Computed values

IrSi (Pnma), free-standing (101) nanofilm (thickness 0.83 nm), 12 atomic layers, both faces Ir-terminated and cut 0.21 Å above the next Si layer, 300 K, current along [010] | PBEsol + non-self-consistent spin-orbit coupling on rescaled r2SCAN geometries (remark: not checked against measurements; functionals differ widely on its moments) | G_ball/W: 7.59 G₀/nm | ballistic conductance normalised to cross-sectional area: 0.709 ×10¹⁵ S/m² | specific ballistic conductance (G/A) divided by its bulk value: 1.04 | bulk-normalized conductivity (CRTA, same τ as bulk): 0.627